First-principles data

With PET-OMat-S (machine-learned potential), we obtain for Co3NiAl4 (R3) an E_f of -0.47 eV per atom.

Calculations on cubic TlO4Cl (F-43m, cubic) (ε_biax = +2.25% in the (110) plane) with LDA (remark: doubtful) yield an effective mass of electrons of 0.73 mₑ.

With PBE+D3(BJ), we obtain for rhombohedral PbSnP2 (R3m, rhombohedral) (ε_biax = +1.5% in the (0001) plane) (remark: without LO-TO splitting) a highest-frequency Γ mode without LO–TO splitting of 362 cm^-1.

Calculations on cubic AlBiO3 with r²SCAN yield a computed band gap of 2.10 eV.